* Si4O5N2 on (001)-oriented Si, Si dangling bond (backed by three Si, a model of the Pb1 centre) with Sb in place of the Si near the interface, depth in Si = 1.1 Å, relative to interface 2: TASK (remark: one site in one model; one charge is only metastable; the same calculation in HSE06 missed its lab check) Et − Ev (+2/+1), Si -0.17 eV, Et − Ev (+2/0), Si -0.61 eV, Et − Ev (+1/0), Si -1.05 eV